Simulation summary

compound  case  theory  remark  result
a-InGaZnO4 (low density, 4.75 g/cc)  H on metal at interstitial H (charge -1)  r2SCAN  such values missed their lab check, which had only other elements; a learned potential made the glass; some sites aren't minima in HSE06; some sites include a lasting rearrangement of the glass; most sites probably have a lower form  mean magnitude of the ²H quadrupolar coupling constant C_Q over 32 sites 0.061 MHz; magnitude of the ²H NQCC C_Q, lowest of 32 sites 0.033 MHz; max abs(C_Q) for ²H over 32 sites 0.092 MHz; ²H C_Q magnitude std. dev. (1σ, 32 sites) 0.014 MHz; size of the quadrupole coupling C_Q of ²H (mean over the 8 sites where it's bonded to 1 Ga) 0.076 MHz; size of the quadrupole coupling C_Q of ²H (mean over the 3 sites where it's bonded to 1 Ga and 1 Zn) 0.062 MHz
Zr(NMe2)4 adsorbed on bare Co(0001)  coverage 0.68 × 10¹⁴ cm⁻², molecular state  r²SCAN+rVV10  -  net atoms-in-molecules (Bader) charge on the adsorbate 0.02 e; change in surface work function due to the adsorbate -1.41 eV; absolute net spin population of the adsorbate from Hirshfeld analysis 0.27 μ_B
Br_Nb in NbSi2(10-12) (Si-terminated, site depth 0.7 Å)  bromine relaxes away from the ideal site  rev-vdW-DF2  a host atom moved far off its site  perpendicular height of bromine measured from the outermost atoms of the clean surface 0.82 Å; deviation of the bromine atom from the regular lattice position 1.93 Å; nearest Br–Si separation 2.56 Å; nearest Br–Nb separation 2.87 Å; Bader net atomic charge Q(Br) -0.51 e; Δr_max (host atoms) 1.34 Å
amorphous SiO2 surface with OH at an areal density of 4.1 nm⁻²  C atom (in C4H11OSi; bonded to 2 H, O and C) of the adsorbed product of the step O-H* + SiMe3(OEt) → O-SiMe2(OEt)* + CH4, coverage 0.69 × 10¹⁴ cm⁻²  PBEsol ΔSCF on r²SCAN+rVV10 geometries  not checked against measurements; one small patch, and a learned potential made the glass; the surface is metastable, as it has a lower form; the product may have lower forms  core-level C 1s binding-energy shift (relative to C bonded to 2 H, O and C in gaseous SiMe3(OEt)) -0.03 eV
gaseous HfS⁺  doublet, cation of: hafnium monosulfide  ωB97X-D3(BJ)  -  Hf-S internuclear distance 2.113 Å
reaction Ir(EtCp)(CO)2(g) → Ir(s) + cyclo[C(CHCH3)CHCHCHCH](g) + 2 CO(g) + 1/2 H2(g)  -  CCSD(T) with measured sublimation enthalpies  -  ΔH_rxn(298 K) 2.09 eV
a-In-Ga-O (cation ratio In:Ga = 1:1)  O atom (bonded to 3 In and 1 Ga; 3.43 Å from the defect) at an O vacancy (charge +2; the missing O was bonded to 1 In and 2 Ga; nearest metals Ga at 1.9 Å, In at 2.5 Å, Ga at 2.7 Å, In at 3.4 Å and Ga at 3.5 Å)  HSE06 on r²SCAN geometries  such values missed their lab check; a learned potential made the glass; includes a lasting rearrangement of the glass  ¹⁷O quadrupole coupling C_Q (eQV_zz/h) 3.26 MHz
isolated neutral Ti–Te atom pair  spin treatment: unrestricted, state: lowest found  scalar-relativistic r²SCAN  -  ⟨S**2⟩ at r = 0.25 Å 2.02; ⟨S**2⟩ at r = 0.3 Å 2.01; ⟨S**2⟩ at r = 0.35 Å 0.03; ⟨S**2⟩ at r = 0.4 Å 0.67; ⟨S**2⟩ at r = 0.45 Å 2.01; ⟨S**2⟩ at r = 0.5 Å 0.00
sinoite (Si2N2O)  F–vacancy defect pair (F_O–V_N), charge -1, spin 1/2, about C1 symmetry, nucleus: Si with 1 F at 1.68 Å, 2 N at 1.82 Å and 1 Si at 2.51 Å, with the most spin  DD-PBE0 on HSE06 geometries  the isotropic part lacks core polarization  ²⁹Si isotropic hf coupling (A_xx + A_yy + A_zz)/3 -258 MHz; anisotropic ²⁹Si hyperfine constant b (A∥ = a + 2b) -29.7 MHz
In-Ga-Zn oxide (amorphous, 1:4:1 metal atomic ratio)  In atom (bonded to 5 O; 3.18 Å from the defect) at interstitial H (charge +1; as a hydroxyl; nearest metals In at 2.5 Å, In at 2.7 Å, Ga at 3.0 Å, In at 3.2 Å and In at 3.3 Å)  HSE06 on r²SCAN geometries  such values missed their lab check, which had only other elements; a learned potential made the glass  ¹¹⁵In quadrupole coupling C_Q (eQV_zz/h) -202 MHz
gaseous V(OMe)4  name: tetramethoxovanadium  ωB97X-D3(BJ)  -  E_ZPE 4.575 eV
In-Ga-Zn oxide (amorphous, 2:1:1 metal atomic ratio)  O atom (bonded to 3 In and 1 Ga; 2.46 Å from the defect) at interstitial H (charge +1; as a hydroxyl; nearest metals Zn at 2.4 Å, Ga at 2.5 Å, In at 2.6 Å, In at 2.7 Å and In at 2.7 Å)  r2SCAN  such values missed their lab check; a learned potential made the glass; the sign means little, as η is near 1  ¹⁷O quadrupole coupling C_Q (eQV_zz/h) -3.10 MHz; EFG asymmetry parameter η 0.97